Computed values

Task: estimate the DFT-r2SCAN result for the Be_{Al} defect in A15 V3Al (on 1 of 8 sublattice sites).
Answer: cell parameter a 4.759 angstrom, average bond length at the dopant site (12 nearest neighbors) 2.576 angstrom and relative change in volume per atom -1.435 %